* Sn4Cu4Y3 in Immm: r²SCAN reflection dip wavelength λ_dip 610 nm, reflectance at the dip minimum 47 %